Computed values

With r2SCAN, we obtain for Ga2AuZr in No. 123 a resistivity times mean free path, ρλ (in the basal plane) of 17.02 10⁻¹⁶ Ω m² and a resistivity times mean free path, ρλ (along c) of 11.60 10⁻¹⁶ Ω m².
Calculations on YNi2GeP in I4mm with PBEsol yield a resistivity times mean free path, ρλ (in the basal plane) of 14.66 10⁻¹⁶ Ω m², a resistivity times mean free path, ρλ (along c) of 8.953 10⁻¹⁶ Ω m², a Poisson's ratio (Hill average) of 0.281, a longitudinal speed of sound in a polycrystal of 5.918 km/s, a transverse speed of sound in a polycrystal of 3.266 km/s and an elastic Debye temperature of 443.5 K.